Relaxed structures from a DFT study of Co substituting for Ru at the coincidence interface of RuAl(110) with Ti-terminated TiN(111)

They can include metastable forms and reference structures, such as a clean host or a free molecule. Learned potentials proposed many of the starting structures, and made any amorphous part.

A periodic cell (Al78CoN63Ru77Ti84, net moment 1.2 μB), relaxed in r2SCAN with the first 68 atoms held:
303
Lattice="-2.9827 8.4365 0 -17.8964 -4.2182 0 0.049 0.2962 22.4024" pbc="T T T"
N -12.57 -0.913 18.349
N -15.535 -0.338 18.343
N -14.607 4.693 18.337
N -14.542 -3.151 18.364
N -17.485 -2.55 18.403
N -9.612 -1.518 18.416
N -18.515 0.248 18.357
N -7.617 0.705 18.439
N -10.617 1.309 18.4
N -13.598 1.882 18.378
N -16.556 2.457 18.387
N -19.497 3.048 18.406
N -8.658 3.514 18.415
N -11.647 4.104 18.364
N -3.623 5.074 18.389
N -6.622 5.694 18.447
N -4.571 7.875 18.431
N -4.587 0.071 18.464
N -2.596 2.283 18.455
N -5.631 2.909 18.454
N -9.627 6.313 18.472
Ti -12.896 -2.577 19.523
Ti -15.791 -1.997 19.533
Ti -11.995 2.434 19.497
Ti -0.883 2.808 19.515
Ti -14.958 3.036 19.514
Ti -12.997 5.222 19.54
Ti -4.922 6.165 19.546
Ti -7.98 -0.923 19.558
Ti -10.929 -0.317 19.562
Ti -13.887 0.222 19.587
Ti -2.849 0.608 19.623
Ti -16.855 0.752 19.596
Ti -5.904 1.201 19.615
Ti -8.972 1.828 19.593
Ti -3.946 3.429 19.582
Ti -17.883 3.623 19.553
Ti -7.011 4.033 19.61
Ti -10.038 4.619 19.611
Ti -1.94 5.539 19.564
Ti -7.95 6.827 19.589
Ti -2.895 8.449 19.572
Ru -15.34 4.634 21.64
Ru -18.453 4.808 21.649
Ru -12.335 0.42 21.672
Ru -9.36 0.365 21.673
Ru -15.378 0.53 21.69
Ru -18.414 0.641 21.697
Ru -0.652 0.641 21.748
Ru -12.19 4.625 21.726
Ru -3.452 4.836 21.716
Ru -6.486 0.363 21.788
Ru -9.165 4.659 21.817
Ru -6.302 4.822 21.774
Al -10.859 -1.746 21.929
Al -13.932 -1.593 21.899
Al -17.003 -1.483 21.92
Ru -3.638 0.549 21.852
Al -13.752 2.548 21.922
Al -10.732 2.527 21.921
Al -16.845 2.63 21.941
Al -7.798 2.546 21.99
Al -4.996 2.647 22.024
Al -2.088 2.718 21.974
Al -19.919 2.755 21.967
Al -10.791 6.669 22.092
Al -4.99 6.977 22.1
Al -7.888 6.814 22.215
Al -16.955 -3.949 1.532
Ru -15.446 -1.877 1.532
Ru -12.422 -1.931 1.526
Al -16.934 0.248 1.506
Al -13.907 0.19 1.492
Al -10.906 0.159 1.511
Ru -15.397 2.311 1.539
Al -16.916 4.438 1.486
Al -13.886 4.383 1.503
Al -2.031 4.486 1.544
Ru -9.427 -1.958 1.602
Ru -18.443 -1.838 1.586
Al -7.956 0.178 1.604
Al -2.045 0.271 1.624
Ru -12.382 2.275 1.554
Ru -9.414 2.281 1.601
Ru -6.462 2.314 1.647
Ru -18.425 2.364 1.557
Ru -3.511 2.358 1.634
Al -10.883 4.369 1.6
Al -4.967 4.455 1.624
Ru -3.509 6.602 1.636
Al -5.015 0.222 1.679
Al -7.901 4.408 1.666
Ru -9.439 6.497 1.736
Ru -6.46 6.569 1.74
Al -13.921 -1.898 3.643
Ru -18.418 0.228 3.645
Ru -15.421 0.214 3.606
Ru -12.417 0.2 3.617
Ru -18.403 4.445 3.627
Ru -15.41 4.425 3.614
Al -16.919 -1.885 3.678
Al -10.934 -1.907 3.683
Ru -9.441 0.2 3.678
Ru -0.509 0.237 3.693
Al -19.894 2.342 3.714
Al -16.915 2.328 3.652
Al -13.911 2.312 3.652
Al -10.924 2.312 3.708
Al -2.008 2.336 3.742
Ru -12.426 4.412 3.665
Ru -9.439 4.419 3.737
Ru -3.485 4.449 3.712
Ru -6.474 0.209 3.75
Ru -3.492 0.228 3.756
Al -7.951 2.319 3.765
Al -4.977 2.33 3.783
Ru -6.453 4.437 3.757
Al -10.952 6.53 3.781
Al -7.954 6.542 3.84
Al -4.964 6.555 3.807
Al -16.919 0.206 5.707
Al -13.93 0.216 5.681
Al -10.93 0.232 5.739
Ru -15.422 2.325 5.745
Al -16.902 4.43 5.723
Al -13.929 4.444 5.748
Ru -18.39 -1.91 5.821
Ru -15.406 -1.903 5.755
Ru -12.423 -1.884 5.764
Ru -9.457 -1.874 5.839
Al -7.964 0.233 5.835
Al -1.976 0.209 5.839
Ru -18.398 2.312 5.789
Ru -12.445 2.342 5.779
Al -19.876 4.426 5.768
Al -10.96 4.449 5.81
Al -1.986 4.418 5.796
Al -4.973 0.221 5.873
Ru -9.454 2.35 5.85
Ru -6.469 2.336 5.897
Ru -3.477 2.315 5.884
Al -7.964 4.448 5.861
Al -4.961 4.429 5.862
Ru -6.456 6.545 5.909
Ru -3.465 6.529 5.86
Ru -9.463 6.56 5.901
Al -13.884 -1.89 7.83
Ru -15.431 0.191 7.783
Ru -12.448 0.269 7.785
Al -16.911 2.31 7.844
Al -13.996 2.349 7.848
Al -16.858 -1.951 7.884
Al -10.945 -1.849 7.91
Ru -18.371 0.175 7.897
Ru -0.445 0.156 7.934
Ru -9.472 0.285 7.917
Al -19.842 2.279 7.939
Al -11.006 2.393 7.917
Ru -18.368 4.401 7.871
Ru -15.425 4.446 7.861
Ru -12.476 4.476 7.914
Ru -3.444 0.194 7.986
Ru -6.472 0.255 7.99
Al -4.958 2.322 8.025
Al -1.939 2.27 7.981
Al -7.993 2.378 8.011
Ru -6.477 4.449 7.979
Ru -3.44 4.399 7.966
Ru -9.5 4.484 7.961
Al -4.931 6.507 8.006
Al -10.976 6.6 8.005
Al -7.969 6.567 8.021
Al -13.964 0.239 9.703
Al -16.834 0.021 9.828
Al -11.052 0.393 9.826
Al -19.728 4.33 9.941
Al -16.831 4.419 9.88
Al -14.046 4.514 9.922
Al -1.83 0.086 10.004
Al -4.913 0.203 10.02
Al -7.987 0.366 9.988
Al -1.89 4.275 9.97
Al -4.966 4.426 9.976
Al -11.112 4.524 9.993
Al -8.081 4.504 9.992
Ru -15.205 -1.959 10.061
Ru -12.365 -1.739 10.127
Co -18.353 2.208 10.123
Ru -15.652 2.218 10.144
Ru -12.718 2.393 10.109
Ru -18.204 -2.033 10.17
Ru -9.488 -1.744 10.243
Ru -9.656 2.429 10.19
Ru -3.325 6.403 10.22
Ru -6.43 6.517 10.225
Ru -9.49 6.632 10.242
Ru -3.384 2.234 10.269
Ru -6.489 2.424 10.275
Ti -12.952 -2.582 12.297
Ti -16.008 -1.991 12.289
Ti -13.886 0.226 12.325
Ti -11.806 2.435 12.302
Ti -14.835 3.017 12.299
Ti -17.896 3.628 12.325
Ti -12.871 5.222 12.319
Ti -4.977 6.303 12.322
Ti -7.948 6.83 12.328
Ti -7.926 -1.067 12.35
Ti -10.874 -0.46 12.356
Ti -3.058 0.613 12.383
Ti -16.923 0.883 12.363
Ti -5.956 1.192 12.391
Ti -8.841 1.831 12.376
Ti -1.043 2.826 12.354
Ti -3.954 3.424 12.363
Ti -6.875 4.017 12.398
Ti -9.844 4.619 12.417
Ti -2.008 5.724 12.367
Ti -3.052 8.472 12.405
N -14.269 -1.453 13.45
N -12.211 0.74 13.441
N -16.216 4.144 13.449
N -11.239 -2.088 13.474
N -17.262 -0.822 13.488
N -9.242 0.134 13.498
N -1.37 1.167 13.52
N -15.222 1.357 13.462
N -18.215 1.98 13.505
N -10.192 2.95 13.548
N -13.186 3.539 13.496
N -2.345 4.007 13.515
N -5.281 4.597 13.528
N -19.24 4.774 13.462
N -8.239 5.171 13.535
N -11.222 5.744 13.513
N -6.283 -0.472 13.564
N -4.311 1.766 13.552
N -7.23 2.36 13.575
N -3.318 6.803 13.558
N -6.299 7.389 13.572
Ti -14.587 -3.137 14.639
Ti -17.561 -2.524 14.689
Ti -9.574 -1.547 14.699
Ti -12.573 -0.932 14.675
Ti -15.571 -0.323 14.67
Ti -18.567 0.306 14.701
Ti -7.613 0.674 14.743
Ti -10.57 1.274 14.69
Ti -13.543 1.861 14.655
Ti -2.643 2.296 14.724
Ti -16.542 2.489 14.669
Ti -19.523 3.111 14.703
Ti -11.568 4.092 14.724
Ti -14.571 4.697 14.671
Ti -3.645 5.129 14.723
Ti -6.617 5.707 14.725
Ti -9.577 6.294 14.731
Ti -4.641 0.082 14.771
Ti -5.608 2.891 14.759
Ti -8.573 3.497 14.764
Ti -4.63 7.929 14.75
N -12.908 -2.607 15.906
N -15.883 -2.005 15.922
N -10.922 -0.392 15.933
N -13.903 0.206 15.909
N -16.881 0.807 15.927
N -11.913 2.413 15.932
N -14.897 3.012 15.912
N -17.874 3.623 15.928
N -12.912 5.233 15.934
N -7.934 -0.991 15.979
N -2.971 0.622 15.993
N -5.949 1.223 16.006
N -8.928 1.819 15.977
N -0.976 2.822 15.955
N -3.965 3.429 15.984
N -6.944 4.041 15.999
N -9.927 4.64 15.979
N -1.97 5.636 15.958
N -4.958 6.248 15.988
N -7.935 6.847 16.005
N -2.963 8.449 15.961
Ti -14.213 -1.466 17.146
Ti -13.266 3.557 17.148
Ti -11.241 -2.058 17.17
Ti -17.206 -0.875 17.169
Ti -6.282 -0.451 17.24
Ti -9.282 0.164 17.213
Ti -12.262 0.759 17.182
Ti -1.291 1.14 17.229
Ti -15.223 1.345 17.187
Ti -18.197 1.921 17.198
Ti -7.271 2.355 17.24
Ti -10.273 2.962 17.19
Ti -2.313 3.94 17.209
Ti -16.231 4.162 17.155
Ti -5.304 4.564 17.238
Ti -19.194 4.758 17.193
Ti -11.268 5.78 17.223
Ti -3.268 6.754 17.214
Ti -6.265 7.376 17.247
Ti -4.268 1.753 17.272
Ti -8.297 5.193 17.258

A periodic cell (Al78CoN63Ru77Ti84, net moment 0.3 μB), relaxed in r2SCAN with the first 68 atoms held:
303
Lattice="-2.9827 8.4365 0 -17.8964 -4.2182 0 0.049 0.2962 22.4024" pbc="T T T"
N -12.57 -0.913 18.349
N -15.535 -0.338 18.343
N -14.607 4.693 18.337
N -14.542 -3.151 18.364
N -17.485 -2.55 18.403
N -9.612 -1.518 18.416
N -18.515 0.248 18.357
N -7.617 0.705 18.439
N -10.617 1.309 18.4
N -13.598 1.882 18.378
N -16.556 2.457 18.387
N -19.497 3.048 18.406
N -8.658 3.514 18.415
N -11.647 4.104 18.364
N -3.623 5.074 18.389
N -6.622 5.694 18.447
N -4.571 7.875 18.431
N -4.587 0.071 18.464
N -2.596 2.283 18.455
N -5.631 2.909 18.454
N -9.627 6.313 18.472
Ti -12.896 -2.577 19.523
Ti -15.791 -1.997 19.533
Ti -11.995 2.434 19.497
Ti -0.883 2.808 19.515
Ti -14.958 3.036 19.514
Ti -12.997 5.222 19.54
Ti -4.922 6.165 19.546
Ti -7.98 -0.923 19.558
Ti -10.929 -0.317 19.562
Ti -13.887 0.222 19.587
Ti -2.849 0.608 19.623
Ti -16.855 0.752 19.596
Ti -5.904 1.201 19.615
Ti -8.972 1.828 19.593
Ti -3.946 3.429 19.582
Ti -17.883 3.623 19.553
Ti -7.011 4.033 19.61
Ti -10.038 4.619 19.611
Ti -1.94 5.539 19.564
Ti -7.95 6.827 19.589
Ti -2.895 8.449 19.572
Ru -15.34 4.634 21.64
Ru -18.453 4.808 21.649
Ru -12.335 0.42 21.672
Ru -9.36 0.365 21.673
Ru -15.378 0.53 21.69
Ru -18.414 0.641 21.697
Ru -0.652 0.641 21.748
Ru -12.19 4.625 21.726
Ru -3.452 4.836 21.716
Ru -6.486 0.363 21.788
Ru -9.165 4.659 21.817
Ru -6.302 4.822 21.774
Al -10.859 -1.746 21.929
Al -13.932 -1.593 21.899
Al -17.003 -1.483 21.92
Ru -3.638 0.549 21.852
Al -13.752 2.548 21.922
Al -10.732 2.527 21.921
Al -16.845 2.63 21.941
Al -7.798 2.546 21.99
Al -4.996 2.647 22.024
Al -2.088 2.718 21.974
Al -19.919 2.755 21.967
Al -10.791 6.669 22.092
Al -4.99 6.977 22.1
Al -7.888 6.814 22.215
Al -16.954 -3.952 1.534
Ru -15.447 -1.88 1.534
Ru -12.423 -1.936 1.527
Al -16.935 0.246 1.507
Al -13.908 0.187 1.492
Al -10.906 0.156 1.51
Ru -15.398 2.308 1.542
Al -16.917 4.434 1.489
Al -13.888 4.38 1.505
Al -2.032 4.483 1.544
Ru -9.428 -1.963 1.603
Ru -18.444 -1.841 1.588
Al -7.955 0.174 1.603
Al -2.046 0.268 1.625
Ru -12.383 2.272 1.557
Ru -9.414 2.278 1.601
Ru -6.463 2.312 1.645
Ru -18.426 2.361 1.562
Ru -3.511 2.355 1.635
Al -10.883 4.366 1.6
Al -4.969 4.452 1.626
Ru -3.509 6.599 1.64
Al -5.016 0.218 1.679
Al -7.9 4.405 1.666
Ru -9.44 6.493 1.736
Ru -6.46 6.565 1.74
Al -13.922 -1.905 3.645
Ru -18.42 0.222 3.647
Ru -15.422 0.207 3.608
Ru -12.418 0.194 3.615
Ru -18.403 4.437 3.634
Ru -15.412 4.417 3.62
Al -16.92 -1.893 3.68
Al -10.935 -1.915 3.684
Ru -9.44 0.193 3.675
Ru -6.475 0.205 3.748
Ru -0.51 0.229 3.694
Al -19.895 2.335 3.726
Al -16.916 2.32 3.661
Al -13.916 2.306 3.659
Al -10.921 2.305 3.709
Al -2.012 2.329 3.745
Ru -12.427 4.405 3.667
Ru -9.437 4.413 3.738
Ru -3.488 4.445 3.712
Ru -3.493 0.223 3.754
Al -7.949 2.313 3.765
Al -4.981 2.325 3.784
Ru -6.455 4.431 3.761
Al -10.95 6.524 3.783
Al -7.954 6.538 3.84
Al -4.966 6.549 3.812
Al -16.922 0.193 5.707
Al -13.928 0.207 5.678
Al -10.927 0.225 5.732
Al -16.904 4.419 5.735
Ru -18.393 -1.925 5.821
Ru -15.408 -1.917 5.76
Ru -12.424 -1.894 5.766
Ru -9.456 -1.882 5.837
Al -7.958 0.225 5.828
Al -1.986 0.198 5.834
Ru -18.398 2.298 5.805
Ru -15.429 2.312 5.761
Ru -12.442 2.333 5.779
Al -19.877 4.411 5.772
Al -13.929 4.433 5.752
Al -10.955 4.441 5.809
Al -1.994 4.408 5.795
Al -4.979 0.214 5.869
Ru -9.447 2.345 5.853
Ru -6.47 2.347 5.913
Ru -3.486 2.309 5.886
Al -7.954 4.44 5.869
Al -4.977 4.424 5.863
Ru -9.458 6.549 5.902
Ru -6.462 6.52 5.924
Ru -3.472 6.517 5.873
Al -13.884 -1.912 7.835
Ru -15.425 0.176 7.776
Ru -12.44 0.251 7.777
Al -13.98 2.338 7.849
Al -16.859 -1.963 7.891
Al -10.939 -1.866 7.909
Ru -18.382 0.143 7.88
Ru -0.462 0.145 7.924
Ru -9.466 0.274 7.906
Al -16.917 2.289 7.892
Al -10.994 2.381 7.912
Ru -18.375 4.387 7.881
Ru -15.419 4.433 7.867
Ru -12.461 4.467 7.913
Ru -6.475 0.248 7.987
Ru -3.456 0.182 7.979
Al -19.857 2.256 7.97
Al -4.979 2.317 8.021
Al -1.953 2.26 7.979
Al -7.974 2.38 8.006
Co -6.485 4.445 7.961
Ru -3.489 4.383 7.955
Ru -9.468 4.472 7.957
Al -7.965 6.547 8.018
Al -4.965 6.487 8.004
Al -10.97 6.587 8.001
Al -13.944 0.223 9.698
Al -16.846 0.059 9.82
Al -11.033 0.373 9.818
Al -19.752 4.317 9.94
Al -1.926 4.286 9.945
Al -16.836 4.39 9.89
Al -5.024 4.413 9.948
Al -14.03 4.493 9.921
Al -1.854 0.085 9.993
Al -4.918 0.195 10.013
Al -7.989 0.352 9.982
Al -11.097 4.512 9.989
Al -8.062 4.491 9.977
Ru -15.212 -1.951 10.063
Ru -12.359 -1.76 10.124
Ru -15.53 2.215 10.143
Ru -12.665 2.378 10.095
Ru -18.207 -2.04 10.166
Ru -9.485 -1.76 10.239
Ru -18.386 2.201 10.198
Ru -9.634 2.421 10.18
Ru -6.494 2.413 10.245
Ru -3.434 6.391 10.212
Ru -6.463 6.496 10.2
Ru -9.493 6.618 10.237
Ru -3.395 2.238 10.259
Ti -12.954 -2.582 12.298
Ti -16.007 -1.988 12.291
Ti -7.926 -1.064 12.35
Ti -13.889 0.231 12.324
Ti -11.799 2.436 12.302
Ti -1.044 2.827 12.341
Ti -14.827 3.024 12.304
Ti -17.895 3.63 12.332
Ti -12.866 5.228 12.319
Ti -2.003 5.737 12.345
Ti -4.983 6.304 12.316
Ti -7.951 6.833 12.326
Ti -10.876 -0.457 12.355
Ti -3.063 0.618 12.378
Ti -16.916 0.895 12.367
Ti -5.957 1.196 12.383
Ti -8.84 1.831 12.373
Ti -3.955 3.435 12.353
Ti -6.88 4.023 12.398
Ti -9.843 4.622 12.413
Ti -3.061 8.468 12.398
N -12.211 0.742 13.441
N -16.261 -3.662 13.459
N -11.238 -2.085 13.474
N -14.269 -1.449 13.45
N -17.267 -0.817 13.483
N -9.242 0.135 13.496
N -1.371 1.171 13.51
N -15.216 1.363 13.468
N -4.312 1.771 13.544
N -18.216 1.983 13.525
N -10.189 2.951 13.546
N -13.179 3.541 13.496
N -2.34 4.009 13.505
N -16.208 4.148 13.459
N -5.281 4.599 13.521
N -8.239 5.173 13.532
N -11.22 5.746 13.512
N -6.283 -0.468 13.56
N -7.23 2.363 13.569
N -3.325 6.809 13.555
N -6.303 7.394 13.566
Ti -14.588 -3.134 14.642
Ti -17.565 -2.519 14.686
Ti -9.573 -1.545 14.699
Ti -12.574 -0.93 14.673
Ti -15.574 -0.32 14.668
Ti -18.569 0.303 14.7
Ti -7.612 0.677 14.739
Ti -10.569 1.275 14.689
Ti -13.541 1.863 14.655
Ti -2.645 2.299 14.719
Ti -16.534 2.493 14.677
Ti -19.526 3.116 14.706
Ti -11.565 4.093 14.723
Ti -14.567 4.701 14.672
Ti -3.642 5.134 14.712
Ti -6.616 5.711 14.722
Ti -9.576 6.296 14.729
Ti -4.633 7.932 14.746
Ti -4.642 0.086 14.767
Ti -5.607 2.894 14.753
Ti -8.571 3.499 14.762
N -12.906 -2.605 15.907
N -15.884 -2.003 15.921
N -10.921 -0.391 15.933
N -13.902 0.207 15.909
N -16.881 0.807 15.927
N -11.912 2.414 15.933
N -14.894 3.014 15.914
N -17.875 3.626 15.931
N -12.909 5.235 15.935
N -7.933 -0.989 15.978
N -2.972 0.624 15.991
N -5.949 1.225 16.004
N -8.927 1.82 15.976
N -0.978 2.824 15.953
N -3.965 3.431 15.98
N -6.943 4.042 15.996
N -9.925 4.642 15.979
N -1.972 5.638 15.956
N -4.958 6.249 15.986
N -7.935 6.849 16.003
N -2.965 8.452 15.959
Ti -14.213 -1.465 17.144
Ti -13.266 3.557 17.148
Ti -11.241 -2.057 17.17
Ti -17.206 -0.875 17.167
Ti -6.282 -0.45 17.239
Ti -9.281 0.164 17.213
Ti -12.26 0.759 17.182
Ti -1.291 1.14 17.227
Ti -15.222 1.345 17.189
Ti -18.197 1.922 17.198
Ti -7.27 2.356 17.24
Ti -10.272 2.963 17.189
Ti -2.313 3.941 17.207
Ti -16.231 4.163 17.155
Ti -5.304 4.565 17.235
Ti -19.194 4.759 17.193
Ti -11.268 5.78 17.222
Ti -3.27 6.755 17.212
Ti -6.266 7.377 17.245
Ti -4.268 1.754 17.27
Ti -8.296 5.193 17.257

A periodic cell (Al78CoN63Ru77Ti84, net moment 0.1 μB), relaxed in r2SCAN with the first 68 atoms held:
303
Lattice="-2.9827 8.4365 0 -17.8964 -4.2182 0 0.049 0.2962 22.4024" pbc="T T T"
N -12.57 -0.913 18.349
N -15.535 -0.338 18.343
N -14.607 4.693 18.337
N -14.542 -3.151 18.364
N -17.485 -2.55 18.403
N -9.612 -1.518 18.416
N -18.515 0.248 18.357
N -7.617 0.705 18.439
N -10.617 1.309 18.4
N -13.598 1.882 18.378
N -16.556 2.457 18.387
N -19.497 3.048 18.406
N -8.658 3.514 18.415
N -11.647 4.104 18.364
N -3.623 5.074 18.389
N -6.622 5.694 18.447
N -4.571 7.875 18.431
N -4.587 0.071 18.464
N -2.596 2.283 18.455
N -5.631 2.909 18.454
N -9.627 6.313 18.472
Ti -12.896 -2.577 19.523
Ti -15.791 -1.997 19.533
Ti -11.995 2.434 19.497
Ti -0.883 2.808 19.515
Ti -14.958 3.036 19.514
Ti -12.997 5.222 19.54
Ti -4.922 6.165 19.546
Ti -7.98 -0.923 19.558
Ti -10.929 -0.317 19.562
Ti -13.887 0.222 19.587
Ti -2.849 0.608 19.623
Ti -16.855 0.752 19.596
Ti -5.904 1.201 19.615
Ti -8.972 1.828 19.593
Ti -3.946 3.429 19.582
Ti -17.883 3.623 19.553
Ti -7.011 4.033 19.61
Ti -10.038 4.619 19.611
Ti -1.94 5.539 19.564
Ti -7.95 6.827 19.589
Ti -2.895 8.449 19.572
Ru -15.34 4.634 21.64
Ru -18.453 4.808 21.649
Ru -12.335 0.42 21.672
Ru -9.36 0.365 21.673
Ru -15.378 0.53 21.69
Ru -18.414 0.641 21.697
Ru -0.652 0.641 21.748
Ru -12.19 4.625 21.726
Ru -3.452 4.836 21.716
Ru -6.486 0.363 21.788
Ru -9.165 4.659 21.817
Ru -6.302 4.822 21.774
Al -10.859 -1.746 21.929
Al -13.932 -1.593 21.899
Al -17.003 -1.483 21.92
Ru -3.638 0.549 21.852
Al -13.752 2.548 21.922
Al -10.732 2.527 21.921
Al -16.845 2.63 21.941
Al -7.798 2.546 21.99
Al -4.996 2.647 22.024
Al -2.088 2.718 21.974
Al -19.919 2.755 21.967
Al -10.791 6.669 22.092
Al -4.99 6.977 22.1
Al -7.888 6.814 22.215
Al -16.954 -3.954 1.535
Ru -15.446 -1.883 1.535
Ru -12.423 -1.938 1.527
Al -16.934 0.243 1.508
Al -13.908 0.185 1.493
Al -10.906 0.154 1.511
Ru -15.398 2.305 1.543
Al -16.916 4.432 1.489
Al -13.887 4.378 1.505
Al -2.031 4.481 1.545
Ru -9.429 -1.964 1.601
Ru -18.443 -1.844 1.588
Al -7.957 0.172 1.604
Al -2.045 0.266 1.626
Ru -12.384 2.269 1.557
Ru -9.414 2.275 1.599
Ru -6.463 2.308 1.647
Ru -18.425 2.359 1.562
Ru -3.511 2.352 1.634
Al -10.884 4.363 1.599
Al -4.967 4.45 1.624
Ru -3.508 6.597 1.64
Al -5.017 0.216 1.68
Al -7.903 4.403 1.664
Ru -9.441 6.491 1.735
Ru -6.46 6.564 1.741
Al -13.92 -1.911 3.648
Ru -18.418 0.218 3.648
Ru -15.42 0.202 3.609
Ru -12.416 0.189 3.616
Ru -18.402 4.432 3.634
Ru -15.412 4.411 3.619
Al -16.919 -1.897 3.681
Al -10.934 -1.92 3.684
Ru -9.441 0.188 3.68
Ru -0.509 0.225 3.696
Al -19.892 2.33 3.725
Al -16.915 2.315 3.662
Al -13.913 2.301 3.661
Al -10.923 2.301 3.707
Al -2.009 2.325 3.744
Ru -12.428 4.402 3.665
Ru -9.441 4.408 3.734
Ru -3.486 4.44 3.712
Ru -6.479 0.199 3.751
Ru -3.494 0.218 3.757
Al -7.955 2.309 3.764
Al -4.981 2.321 3.783
Ru -6.455 4.428 3.753
Al -10.954 6.518 3.781
Al -7.96 6.532 3.84
Al -4.964 6.545 3.812
Al -16.916 0.186 5.71
Al -13.921 0.199 5.68
Al -10.919 0.215 5.739
Al -16.901 4.412 5.733
Al -13.925 4.424 5.749
Ru -18.391 -1.93 5.822
Ru -15.406 -1.924 5.761
Ru -12.417 -1.902 5.768
Ru -9.456 -1.876 5.85
Al -7.978 0.219 5.843
Al -1.984 0.192 5.839
Ru -18.395 2.291 5.807
Ru -15.426 2.304 5.762
Ru -12.438 2.322 5.78
Al -19.874 4.406 5.776
Al -10.959 4.431 5.804
Al -1.99 4.401 5.797
Al -4.983 0.206 5.873
Ru -9.457 2.313 5.862
Ru -6.477 2.319 5.896
Ru -3.482 2.3 5.883
Al -7.974 4.43 5.853
Al -4.97 4.415 5.854
Ru -9.473 6.546 5.902
Ru -6.465 6.529 5.909
Ru -3.466 6.513 5.871
Al -13.876 -1.922 7.835
Ru -15.413 0.164 7.778
Ru -12.408 0.237 7.778
Al -13.973 2.325 7.848
Al -16.852 -1.972 7.893
Al -10.925 -1.865 7.906
Ru -18.371 0.134 7.881
Ru -0.459 0.139 7.929
Co -9.47 0.267 7.885
Al -16.909 2.278 7.893
Al -10.987 2.36 7.903
Ru -18.368 4.377 7.882
Ru -15.414 4.421 7.863
Ru -12.464 4.46 7.91
Ru -6.514 0.237 7.985
Ru -3.464 0.181 7.984
Al -19.852 2.249 7.973
Al -8.017 2.341 7.998
Al -4.977 2.299 8.025
Al -1.949 2.251 7.982
Ru -6.494 4.427 7.968
Ru -3.464 4.373 7.956
Ru -9.502 4.461 7.956
Al -4.955 6.491 8.007
Al -10.993 6.595 7.998
Al -7.983 6.552 8.02
Al -13.926 0.203 9.696
Al -16.834 0.044 9.824
Al -10.989 0.334 9.775
Al -19.744 4.307 9.943
Al -1.918 4.278 9.95
Al -16.824 4.375 9.891
Al -14.022 4.466 9.916
Al -1.852 0.078 9.996
Al -4.935 0.193 10.014
Al -8.035 0.334 9.954
Al -5.009 4.398 9.974
Al -11.101 4.498 9.99
Al -8.088 4.483 9.992
Ru -15.202 -1.966 10.064
Ru -12.347 -1.779 10.117
Ru -15.517 2.199 10.141
Ru -12.645 2.349 10.086
Ru -18.202 -2.049 10.171
Ru -9.488 -1.771 10.2
Ru -18.374 2.19 10.199
Ru -9.646 2.389 10.163
Ru -3.425 6.386 10.218
Ru -6.465 6.506 10.223
Ru -9.51 6.613 10.237
Ru -3.392 2.229 10.268
Ru -6.525 2.385 10.264
Ti -12.957 -2.576 12.296
Ti -16.007 -1.985 12.29
Ti -7.919 -1.061 12.347
Ti -10.881 -0.442 12.345
Ti -13.895 0.236 12.322
Ti -11.8 2.444 12.303
Ti -1.042 2.828 12.344
Ti -14.83 3.028 12.303
Ti -17.898 3.634 12.333
Ti -12.871 5.237 12.315
Ti -2.001 5.738 12.347
Ti -4.982 6.304 12.317
Ti -7.949 6.835 12.326
Ti -3.062 0.618 12.379
Ti -16.918 0.898 12.367
Ti -5.951 1.204 12.391
Ti -8.834 1.84 12.367
Ti -3.95 3.436 12.362
Ti -6.877 4.025 12.404
Ti -9.842 4.626 12.412
Ti -3.061 8.469 12.4
N -14.27 -1.445 13.45
N -12.212 0.748 13.436
N -16.261 -3.659 13.46
N -11.24 -2.076 13.467
N -17.267 -0.815 13.484
N -9.241 0.142 13.487
N -1.37 1.172 13.513
N -15.217 1.367 13.468
N -18.216 1.986 13.526
N -10.188 2.956 13.543
N -13.18 3.546 13.49
N -2.338 4.011 13.508
N -16.209 4.152 13.456
N -5.28 4.6 13.528
N -8.239 5.176 13.535
N -11.22 5.751 13.507
N -6.284 -0.465 13.559
N -4.309 1.772 13.551
N -7.228 2.366 13.576
N -3.323 6.81 13.558
N -6.303 7.395 13.571
Ti -14.588 -3.131 14.642
Ti -17.564 -2.518 14.687
Ti -9.574 -1.539 14.692
Ti -12.572 -0.926 14.669
Ti -15.574 -0.318 14.668
Ti -18.568 0.305 14.702
Ti -7.613 0.68 14.738
Ti -10.568 1.279 14.685
Ti -13.541 1.868 14.653
Ti -2.643 2.298 14.722
Ti -16.534 2.496 14.676
Ti -19.526 3.118 14.707
Ti -11.567 4.099 14.72
Ti -14.567 4.706 14.667
Ti -3.64 5.135 14.716
Ti -6.615 5.712 14.725
Ti -9.578 6.299 14.729
Ti -4.633 7.933 14.748
Ti -4.643 0.086 14.769
Ti -5.606 2.896 14.76
Ti -8.572 3.501 14.763
N -12.906 -2.602 15.905
N -15.883 -2.001 15.922
N -10.921 -0.388 15.93
N -13.902 0.21 15.907
N -16.88 0.809 15.927
N -11.912 2.417 15.93
N -14.894 3.017 15.913
N -17.874 3.628 15.931
N -12.909 5.239 15.932
N -7.934 -0.988 15.976
N -2.972 0.625 15.993
N -5.949 1.226 16.006
N -8.929 1.822 15.975
N -0.977 2.824 15.955
N -3.963 3.432 15.983
N -6.944 4.044 15.999
N -9.926 4.643 15.978
N -1.971 5.639 15.957
N -4.957 6.25 15.988
N -7.936 6.85 16.004
N -2.965 8.453 15.96
Ti -14.213 -1.464 17.143
Ti -13.266 3.558 17.148
Ti -11.24 -2.056 17.169
Ti -17.206 -0.875 17.168
Ti -6.282 -0.449 17.24
Ti -9.281 0.165 17.212
Ti -12.26 0.76 17.181
Ti -1.29 1.141 17.228
Ti -15.221 1.346 17.189
Ti -18.197 1.923 17.198
Ti -7.271 2.356 17.24
Ti -10.273 2.963 17.188
Ti -2.313 3.942 17.208
Ti -16.23 4.164 17.154
Ti -5.304 4.565 17.237
Ti -19.193 4.76 17.193
Ti -11.269 5.781 17.222
Ti -3.269 6.755 17.213
Ti -6.265 7.378 17.246
Ti -4.267 1.754 17.271
Ti -8.296 5.194 17.257
